GaAl4AsSb4 in Imm2 (at 3 GPa) was studied in DFT-HSE06, where its calculated energy gap equals 1.42 eV.
Within DFT-r2SCAN, HfMnRhFe in F-43m, cubic is found to have a ΔEf of -0.36 eV per atom.
Fe3In4 in C2/m, monoclinic was studied in DFT-r2SCAN, where its density of states within about 0.4 eV of the Fermi energy equals 0.572 states/eV per atom and its largest single-site spin moment (m_max) equals 2.558 μ_B.
Within DFT-HSE06, MoO2 in Pa-3, cubic (+2.4% shear strain between [001] and [110]) is found to have a calculated energy gap of 0.00 eV.
Within AM05, ZrBi2Sb in Cmc21 is found to have a density of states within about 0.2 eV of the Fermi energy of 0.495 states/eV per atom.
VNbWRu3 in P4mm, tetragonal was studied in MACE-MPA-0 (machine-learned potential), where its ΔEf equals -0.14 eV per atom.
Li2Tl2SiS6 in Cc was studied in r²SCAN+SOC, where its mh* (harmonic average over directions) equals 1.130 m_e.
Li4ZrS4 in I-42m, tetragonal was studied in DFT-r2SCAN, where its second-order elastic constant C13 equals 17.50 GPa, its second-order elastic constant C33 equals 31.31 GPa, its second-order elastic constant C44 equals 12.34 GPa, its ν (Hill average) equals 0.269, its isotropic aggregate VP equals 4.701 km/s and its isotropic aggregate VS equals 2.641 km/s.
KAg3HgC6N6 in P312 was studied in DFT-r2SCAN (remark: doubtful: it relaxed to a cell whose proportions differ from the given one's by over 8%), where its average volume per atom equals 19.9 Å^3/atom.
Within optB88-vdW, Mg2C in Fm-3m (-2.25% biaxial strain in the (001) plane) is found to have a calculated energy gap of 0.77 eV.
Within DFT-PBEsol, InAl2B2BiSb4 in Imm2, orthorhombic is found to have an average volume per atom of 25.1 Å^3/atom.
Within DFT-HSE06, BaSrNb4O12 in P2/m (+2.4% biaxial strain in the (100) plane, other dimensions held) is found to have a calculated energy gap of 3.87 eV. Measurements on unstrained Ba0.5Sr0.5Nb2O6 (alloy, P4bm) find an optical gap of 3.4 eV (indirect, with tail to 2.6 eV, photoelectrolysis quantum efficiency).